Simulation summary

crystal, symmetry, method, formation energy [eV/atom]
Ge2Se5, C2221, r²SCAN+rVV10, -0.23
Mg2Si5N8, Cc, r²SCAN, -1.27
CuCoIn2Se5, P1, r²SCAN+rVV10, -0.49
BPO4 (boron phosphate), C2221, r²SCAN0, -2.54
K3SrNb2Mo2O12, C2/c, r²SCAN, -2.62
Gd2MoO5, C2/m, r²SCAN, -3.16
Zr3PtB3, Amm2, r²SCAN, -0.94
CuCoAuSe3, P21/c, r²SCAN+rVV10, -0.20